Calculations on PdRhLa2 (C2/m, no. 12) with r2SCAN yield an atomic volume of 24.7 A^3/atom.

With r2SCAN, we obtain for Ni2Y2Ge3 (Cmcm, no. 63) a free-carrier plasma frequency of 2.24 eV, a root mean square (RMS) electron velocity on the Fermi surface of 2.67 ×10⁵ m/s, an electrical resistivity times electron MFP of 30.2 ×10⁻¹⁶ Ω m², a minimum plasma energy ħω_p of 1.79 eV, a largest intraband plasma frequency of 2.79 eV and a ρ × λ (best axis) of 21.6 ×10⁻¹⁶ Ω m².

Calculations on CsRbPbF6 (P312) with r2SCAN yield a magnitude of the Rb quadrupole coupling constant of 17.6 MHz, a highest Rb NQR frequency of 8.81 MHz, a Vzz at the Pb nucleus of 5.87 ×10²¹ V/m², a lead electric field gradient (EFG) asymmetry parameter of 0.00, a Vzz at the F nucleus of 13.3 ×10²¹ V/m² and a fluorine electric field gradient (EFG) asymmetry parameter of 0.05.

With r2SCAN, we obtain for Pt2RuY3 (Cmmm, no. 65) an unscreened intraband plasma energy of 4.58 eV, a minimum unscreened plasma energy over polarizations of 4.08 eV, a lowest plasmon energy of 10.91 eV, a plasmonic quality factor −ε1/ε2 at 633 nm of 0.41, a solar absorptivity of the opaque material of 38 % and a daylight transmission at 10 nm thickness of 36 %.

With r2SCAN, we obtain for RhLa2SrO6 (P2_1/c, no. 14) a Pugh ratio (K/G) of 3.02, a vl of 5.54 km/s, a shear wave velocity of 2.65 km/s, an average sound speed v_avg of 2.98 km/s, a Debye temperature of 364 K and a minimal lattice thermal conductivity (k_min) of 1.0 W/m·K.

With r2SCAN, we obtain for ordered Hf0.5Ti0.5Si (Pmn2_1, no. 31) (remark: metallic, and in good metals electrons carry most of the heat) a κel at 300 K from the Wiedemann–Franz relation of 33 W/m·K, a Pugh ratio (K/G) of 1.50, a vl of 6.32 km/s, a shear wave velocity of 3.76 km/s, an average sound speed v_avg of 4.16 km/s, a Debye temperature of 493 K and a minimal lattice thermal conductivity (k_min) of 1.2 W/m·K.

With r2SCAN, we obtain for Zr6Sb2N (C2/m, no. 12) a calculated electronic band gap Eg with SOC included of 0.00 eV.

With r2SCAN+U, we obtain for ScFe2BiO6 (R3, no. 146) an electron mass parallel to the c-axis of 41 mₑ.

With r2SCAN, we obtain for ZnCaSrGe (F-43m, no. 216) a ratio of absorption cross-section to particle volume for a small sphere suspended in water at wavelengths of 400 to 700 nm of 20 μm²/μm³ and a ratio of absorption cross-section to particle volume for a small sphere suspended in water at wavelengths of 700 to 1350 nm of 5.1 μm²/μm³.

Calculations on TiFrTe2 (C2/c, no. 15) with r2SCAN+rVV10 yield a Vzz at the Te nucleus of 5.00 ×10²¹ V/m² and a tellurium electric field gradient (EFG) asymmetry parameter of 0.71.

Calculations on LaZn2Sn2 (I4/mmm) with r2SCAN yield an Im ε_inter at ħω = 3 eV of 19 and an Im ε_inter at ħω = 5 eV of 6.3.

With r2SCAN, we obtain for Zn2Ni2La3 (C2/m, no. 12) an average Bader charge of La of 1.20 e, an average Bader charge of Ni of -0.92 e and an average Bader charge of Zn of -0.88 e.

With r2SCAN, we obtain for PbAgHo (P6_3mc, no. 186) (remark: 4f levels left out) a calculated band-gap energy of 0.00 eV.

With r2SCAN+rVV10 shifted to the HSE06 gap, we obtain for RbCmPo2 (R-3m, no. 166) a refractive index extrapolated to infinite wavelength of 2.70, a clamped-ion dielectric permittivity ε(∞) of 7.30, a 589 nm refractive index of 3.33, a birefringence Δn at long wavelengths of 0.253, a birefringence value (Δn) at λ = 589 nm of 0.725 and a threshold energy for direct absorption of 1 per micrometer of 1.84 eV.

Calculations on Ge4Se9 (Pca2_1, no. 29) with r2SCAN+rVV10 yield a m*_DOS,h of 2.5 mₑ, a NV (300 K) of 9.8e+19 cm^-3 and a splitting of the top two valence bands of 0.00 eV.

Calculations on Pb2CuO2BrCl (Cm) with HSE06 yield a calculated min. direct gap of 2.27 eV and a calculated electronic band gap Eg with SOC included of 2.09 eV.

With r2SCAN, we obtain for LaTeF (P6_3/mmc, no. 194) a bandgap pressure coefficient αP of -16.2 meV/GPa, a calculated slope of Eg versus the natural logarithm of volume of 1.17 eV, a calculated logarithmic volume derivative of the minimum direct bandgap of 1.17 eV and a bulk modulus (K) of 72.2 GPa.

Calculations on Pd4ZrSc3 (R-3m, no. 166) with r2SCAN yield a NN Zr–Pd separation of 2.82 Å and a NN Sc–Pd separation of 2.83 Å.

Calculations on SnSrBaBr6 (P4_2nm, no. 102) with r2SCAN+rVV10 yield a Vzz at the Ba nucleus of 4.24 ×10²¹ V/m², a barium electric field gradient (EFG) asymmetry parameter of 0.41, a magnitude of the Ba quadrupole coupling constant of 24.2 MHz, a highest Ba NQR frequency of 12.4 MHz, a Vzz at the Sr nucleus of -1.74 ×10²¹ V/m² and a strontium electric field gradient (EFG) asymmetry parameter of 0.92.

Calculations on Ga2SbOCl7 (P21/m) with r2SCAN+rVV10 yield a B0 of 11 GPa.

Calculations on Y2Mn2Cu15 (R-3m) with r2SCAN yield a density of states at the Fermi level of 0.44 per eV per atom.

With r2SCAN+U, we obtain for MoTaCa2O6 (P2_1/m, no. 11) an electron effective mass along the b axis of 1.2 mₑ, a me* along [101] of 4.2 mₑ and an electron effective mass me* at 3° to [10−1] of 22 mₑ.

With r2SCAN+rVV10, we obtain for Rb2PdI3Br (Amm2) a calculated SOC-corrected minimum direct gap of 1.04 eV.

Calculations on MgMoF6 (P-31c) with r2SCAN+U yield a me* (DOS) of 36 mₑ, a 300 K effective density of conduction-band states NC of 5.4e+21 cm^-3, a CB1–CB2 separation within the CBM spin channel of 1.14 eV, an effective mass (holes) of 42 mₑ, a m*_DOS,h of 40 mₑ and a NV (300 K) of 6.4e+21 cm^-3.